Computed values

[r²SCAN+rVV10] Sc-doped monoclinic ZrO2 (P21/c) with Sc on 12.5% of cation sites and charge-compensating vacancies on 3.12% of O sites, clamped to the polar phase's (001) plane at 0% biaxial strain, in its own lowest orientation, one quasi-random Zr28Sc4O62 cell (remark: not checked against measurements): mean static permittivity (at fixed strain) = 18.8, static permittivity normal to the film (at fixed strain, with its long axis along the film's normal and its twofold axis in the film's plane) = 16.4, mean optical permittivity = 4.78, lowest principal static permittivity (at fixed strain) = 16.1, middle principal static permittivity (at fixed strain) = 20.0, highest principal static permittivity (at fixed strain) = 20.2